Calculated properties

We ran GGA-PBEsol on γ-CuTi-type AgTi and found that its calculated band gap Eg is 0.00 eV.
When trigonal Bi₄SnS₇ (P3̄m1, no. 164) (+2.4% [112̄0] uniaxial strain, lateral dimensions fixed) is calculated with vdW-DF2, the calculated band gap Eg is 0.60 eV.
We ran r²SCANh+SOC on trigonal CuLaMgP₂ (P3m1, no. 156) and found that its calculated band gap Eg is 1.19 eV.
When monoclinic AgCoTe₄ (P2/m, no. 10) (P = 0.5 GPa) is calculated with BEEF-vdW, the calculated band gap Eg is 0.00 eV.